First-principles data

Formula	System	Method	Remark	Segregation energy from a substitutional site in bulk NiSi2 (negative if bound) [eV]
phosphorus substituting for silicon at the Σ5 (310)[001] symmetric tilt grain boundary in fluorite NiSi2	substitutional at a Si site 0.2 Å from the GB plane, one solute per 0.92 nm²	r²SCAN	not checked against measurements	-0.37